Si-O bond-breaking step in the hydrolysis of Sn silicate by liquid water (cluster model Si(OH)3-OSn(OH)3), pure water, 3 explicit water molecules added, via the associative pathway | LC-ωPBE-D3(BJ)/SMD//B3LYP-D4 (remark: this method missed its lab check; the change with temperature is unreliable; the metal has fewer neighbors than in many solids, so may react far more easily than its film; the metal may hold too few waters; forms with a further bridge, which can be much lower, were left out) | log10 of the Eyring rate per bond in s⁻¹ (80 °C, in pure water) 3.4 | log10 of the Eyring rate per bond in s⁻¹ (160 °C, in pure water) 5.0
amorphous indium gallium zinc oxide with an atomic ratio of In:Ga:Zn = 1:3:2, O atom (neighbours Ga at 1.92 Å (which has 4 O), Ga at 1.93 Å (4 O), In at 2.14 Å (5 O); 2.51 Å from the defect) at an O vacancy (charge +2; the missing O was bonded to 1 In and 3 Ga; nearest metals Ga at 2.2 Å, In at 2.3 Å, Ga at 2.5 Å, Ga at 2.6 Å and Ga at 3.0 Å), spectral broadening 1 eV, measured ZnO peak used as the energy calibration standard | r²SCAN with half a core hole (remark: not checked against measurements; a learned potential made the glass) | peak cross-section of the O K-edge absorption (1st of 4 peaks) 1.13 Mb | peak cross-section of the O K-edge absorption (2nd of 4 peaks) 0.96 Mb | peak cross-section of the O K-edge absorption (3rd of 4 peaks) 0.49 Mb | peak cross-section of the O K-edge absorption (4th of 4 peaks) 0.45 Mb
aqueous conversion of [Ni(C6H15NO3)(H2O)2]²⁺ (octahedral, triplet, ligand bound by 3 alcohol OH and 1 amine N, protonated at coordinated alcohol O ×3) to [Ni(C6H15NO3)(H2O)3]²⁺ (octahedral, triplet, ligand bound by 2 alcohol OH and 1 amine N, protonated at alcohol O and coordinated alcohol O ×2), balanced by liquid water; ligand, in any protonation state: triethanolamine | ωB97M-V/SMD//B3LYP-D4 with 12 explicit outer waters and a learned potential's vibrations (remark: not checked against measurements; unsure by about 10 kJ/mol) | standard Gibbs energy change at 25 °C 11.0 kJ/mol
conversion of H2O2 and GeF3(SnH3) to H2O and GeF3(OSnH3) in an aqueous medium, 1 molar in pure water, molecules treated as undissociated, explicit solvent omitted | LC-ωPBE-D3(BJ)/SMD//B3LYP-D4 (remark: checked against only a few measurements) | Gibbs energy of reaction at 25 °C -325.0 kJ/mol
Fe + In system (two neutral atoms in free space), lowest-energy state found, separate α and β spatial orbitals | scalar-relativistic r²SCAN | expectation value of S² (0.3 Å apart) 0.75 | expectation value of S² (0.35 Å apart) 0.75 | expectation value of S² (0.4 Å apart) 0.78 | expectation value of S² (0.45 Å apart) 1.36 | expectation value of S² (0.5 Å apart) 0.76 | expectation value of S² (0.6 Å apart) 0.76
OH-terminated SiO2(101) (α-cristobalite, single silanols, 4.9 OH nm⁻²), etch step (*O)3Si(CF3) + HF(g) + H2O(g) → (*O)2SiF(CF3) + *OH + H2O(g) (HF breaking the Si-O back bond, with H2O as the proton's relay), supercell cross-section 1.63 nm² | rev-vdW-DF2//r²SCAN+rVV10 (remark: not checked against measurements; the product is barely a minimum) | reaction energy (from the separated reactants to the adsorbed products, before desorption) 0.35 eV
ZnInGaO4 (space group R3m), Y on Ga's site, ordered model, neutral, 1e20 defects/cm³, averaged over directions | r²SCAN + T-matrix and Boltzmann transport (remark: this method missed its lab check; the real, disordered material conducts heat much less well) | lattice thermal conductivity at 200 K 37.3 W/(m K) | lattice thermal conductivity at 400 K 15.9 W/(m K) | lattice thermal conductivity at 600 K 10.2 W/(m K)
0.25 ML O(hcp)/Ru(0001)-(2×2), C atom (in C6H18N3Sn; bonded to 3 H and N; C-N 1.47 Å; one of 5 alike) of reacted Sn(NMe2)4 (split into C6H18N3Sn (on Ru) and C2H6N (on Ru)), adsorption density 0.99 nm⁻² | r²SCAN+rVV10 (remark: other products may be lower) | shortest bond length C-H 1.09 Å | longest bond length C-H 1.10 Å | height above the adsorbate-free surface's top heavy atom 1.8 Å
a-In2O3, In atom (bonded to 6 O at 2.11 to 2.36 Å), undefected host, quenched structure no. 2 | r²SCAN with semicore states (remark: such values missed their lab check, which had only other elements; a learned potential made the glass) | quadrupole coupling C_Q of ¹¹⁵In -159 MHz
monoclinic hafnia, N-on-O substitution adjacent to a C-on-O substitution, charge +3, at a 3-fold site of O, C1 symmetry, atom: the defect's N, with 1 C and 3 Hf as neighbours | r2SCAN | on-site force constant (stiffest axis, with all other atoms held) 102.2 eV/Å² | on-site force constant (middle axis, with all other atoms held) 8.43 eV/Å² | on-site force constant (softest axis, with all other atoms held) 6.66 eV/Å²
bare W(100) slab, one impact of a neutral 8 eV He atom, incidence ⊥ surface, top-layer W 0.70 Å off the incident axis, another W 1.57 Å off it at depth 1.5 Å, slab T = 0 K, depth from the top host atom (+ below, − above) | r²SCAN molecular dynamics (remark: one trajectory, not a mean) | depth of the projectile (at 0.7 fs) -3.42 Å | depth of the projectile (at 4 fs) -2.77 Å | depth of the projectile (at 7.3 fs) -2.12 Å | depth of the projectile (at 10.7 fs) -1.47 Å | depth of the projectile (at 13.8 fs) -1.03 Å | depth of the projectile (at 15.9 fs) -0.98 Å
monoclinic zirconium dioxide (space group P21/c, no. 14), Rh-on-Zr substitution, net spin moment: 3 μB for charge +2, 2 μB for charge +1 | DD-r²SCAN (remark: the same atoms are lower as another defect) | mass-weighted displacement ΔQ between the charge states (+2/+1) 2.51 amu^½ Å | largest displacement of an atom between the charge states (+2/+1) 0.14 Å
dissociation of adsorbed MoBr into adsorbed Mo and Br on Si-terminated Mo5Si3(110) | optB88-vdW//rev-vdW-DF2 (remark: this method puts whole depositions too far uphill) | reaction energy (each species adsorbed separately) 0.50 eV
TiO2/HfO2 superlattice (anatase structure, (001) orientation), m = 1 and n = 1 cation layers, stress σ = 0, C2 | r²SCAN+rVV10 (remark: not checked against measurements) | effective coordination number of Ti 5.6 | largest displacement of Ti from its ideal site 0.14 Å | largest displacement of O from its ideal site 0.12 Å
hydroxylated β-Ga2O3(010) surface (5.8 terminal OH nm⁻², 5.8 bridging OH nm⁻²), reaction O-GaMe2* + O → O-GaMe(CH2)* + OH (hydrogen abstraction by a radical; following O-H* + GaMe3 → O-GaMe2* + CH4; the grafted Ga is bonded to one O and one OH of the surface), periodic surface cell, 1.37 nm² | r²SCAN+rVV10 | zero-point correction to the activation barrier (from the adsorbed state) -0.15 eV | zero-point correction to the transition-state energy (relative to the separated reactants) -0.12 eV | zero-point correction to the adsorption energy before reaction 0.03 eV | zero-point correction to the reaction energy (from the separated reactants to the separated products) -0.11 eV
Nb2O5 (amorphous), reaction Nb-O + H2O → Nb-OH + H-O of one molecule with one Nb-O bond, representative scissile bond of 2.05 Å, attacked Nb center 7-fold coordinated by O, departing O 2-fold by Nb with a bond angle of 110° | r²SCAN on r²SCAN+rVV10 geometries (remark: barely checked against measurements; a learned potential made the glass; other bonds change too; probably about 0.2 eV too low, to judge by coupled cluster on molecules; the search is unsure in glasses with a metal; includes the molecule's move from another atom, where it may react more easily; the attacked bond doesn't fully break) | activation barrier (from the molecule's lowest state beside the bond) 1.56 eV
an extra Mg atom in amorphous LaAlO3, charge +2, mean over cells | DD-PBE0 on r²SCAN geometries (remark: not checked against measurements; a learned potential made the glass; a lower path may be missing) | barrier to migrate 10 Å from its lowest site 2.91 eV
amorphous Ga-Zn-O with Ga:Zn = 2:1, O atom (bonded to 3 Ga at 1.86 to 2.02 Å), undefected host, quenched structure no. 2 | r²SCAN with semicore states (remark: such values missed their lab check; a learned potential made the glass) | quadrupole coupling C_Q of ¹⁷O 3.68 MHz
additional titanium atom in the amorphous Ti35Al15N50 matrix, optimized from starting points in the largest free-volume pockets, avg. over sites | RPBE on r²SCAN geometries (remark: the same calculation in r2SCAN missed its lab check; a learned potential made the glass; the glass settled further at some sites; some hops end in hardly any well; some hops don't start from their lowest state; single hops understate the barrier to diffusion) | barrier of the easiest single hop 1.86 eV | solution energy at the easiest hop's saddle (against bulk Ti) 0.96 eV
isolated neutral Ba–Ba atom pair, lowest electronic state found, head-on collision, vs. center-of-mass energy | scalar-relativistic Hartree-Fock (remark: not checked against measurements) | distance of closest approach (at 1 eV) 3.130 Å | distance of closest approach (at 3 eV) 2.636 Å | distance of closest approach (at 10 eV) 2.179 Å | distance of closest approach (at 30 eV) 1.802 Å | distance of closest approach (at 100 eV) 1.407 Å | distance of closest approach (at 300 eV) 1.058 Å
the gas-phase ion-pair formation e⁻ + CuI2 → CuI⁺ + I⁻ + e⁻ | ωB97M-V//ωB97X-D3(BJ) (remark: not checked against measurements; the double hybrid and the other functionals disagree) | thermochemical threshold energy at 0 K 7.30 eV
bare α-Al2O3(0001), C atom (bonded to H, C and S; C-C 1.39 Å, C-S 1.70 Å) of intact adsorbed thiophene, coverage 0.73 per nm² | PBEsol ΔSCF on r²SCAN+rVV10 geometries (remark: its lab check passed, but had no case like this) | core-level C 1s binding energy (from the vacuum level of the adsorbate-free surface, calibrated to one measured line) 290.99 eV
cobalt (Co) (space group P63/mmc, no. 194), cleavage fracture on a (0001) plane decorated with Li_Co substitutional defects, Γ_Li = 4.78 nm⁻² (1 per 4 primitive 2D cells), cell charge q = 0, cut between atomic planes spaced by 1.98 Å, post-cleavage state with Li on the geometry-optimized surface | PBEsol | Bader charge of Li 0.84 e | shortest Li-Co distance 2.626 Å | height of Li above the outermost host atom 0.93 Å | magnetic moment of Li 0.01 μB
Sc5Ge3 (space group P63/mcm, no. 193), r2SCAN lattice parameters and atomic positions | LAK + Boltzmann transport with a constant mean free path (remark: the same calculation in r2SCAN missed its lab check) | apparent carrier density from the size of the mean Hall coefficient at 295 K 0.944 ×10²² cm⁻³ | Hall mobility at 295 K per nm of mean free path 1.91 cm²/(V s)